First-principles data

At the PBEsol on HSE06 geometries level, As in an interstitial position (As(i)) in Si (charge 0, spin 1/2, about Cs symmetry, nucleus: Si with 1 As at 2.27 Å and 3 Si at 2.31 to 2.36 Å, 2.27 Å from the atom with the most spin) (remark: the isotropic part lacks core polarization) shows an isotropic HFCC of ²⁹Si of 6.23 MHz and a ²⁹Si dipolar hyperfine coupling T (A∥ = a_iso + 2T) of 0.48 MHz.
According to PBEsol on HSE06 geometries, a B dopant on a Si site paired with a N dopant on an O site (BSi–NO) in low quartz (SiO2) (charge -1, spin 1/2, about C1 symmetry, nucleus: Si with 4 O at 1.58 to 1.63 Å, 3.71 Å from the atom with the most spin) (remark: the isotropic part lacks core polarization) has an isotropic HFCC of ²⁹Si of -2.19 MHz and a ²⁹Si dipolar hyperfine coupling T (A∥ = a_iso + 2T) of -0.64 MHz.
According to DD-PBE0 on HSE06 geometries, a C dopant on a Si site (CSi) in beta-Si3N4 (charge -3, spin 1/2, about C1 symmetry, nucleus: Si with 4 N at 1.72 to 1.74 Å, 2.51 Å from the atom with the most spin) (remark: this charge is never the stable one; the isotropic part lacks core polarization) has an isotropic HFCC of ²⁹Si of -10.6 MHz and a ²⁹Si dipolar hyperfine coupling T (A∥ = a_iso + 2T) of -0.99 MHz.
At the HSE06 level, a N dopant on a C site paired with a P dopant on a C site (NC–PC) in 4H-SiC (4H polytype, charge +1, spin 1/2, on the hexagonal site of C and the hexagonal site of C, about C1 symmetry, nucleus: Si with 2 C at 1.85 Å, 1 N at 1.88 Å and 1 P at 2.20 Å, with the most spin) (remark: sensitive to the k-mesh; the isotropic part lacks core polarization) shows an isotropic HFCC of ²⁹Si of -93.4 MHz and a ²⁹Si dipolar hyperfine coupling T (A∥ = a_iso + 2T) of -24.7 MHz.